First-principles data

According to r2SCAN, Li4Lu2O5 (space group Cmmm) has an electron density of states mass of 0.67 m_e, an effective density of conduction states at 300 K of 1.4e+19 per cm³, a distance to the next conduction band of 1.59 eV, a hole mass of 0.92 m_e, a hole density of states mass of 2.0 m_e and an effective density of valence states at 300 K of 7e+19 per cm³. At the r²SCAN+rVV10 level, CeLiCsBr6 (space group P-31c, #163) shows an electron density of states mass of 36 m_e, an effective density of conduction states at 300 K of 5.3e+21 per cm³, a distance to the next conduction band of 0.00 eV, a hole mass of 10 m_e, a hole density of states mass of 12 m_e and an effective density of valence states at 300 K of 1e+21 per cm³.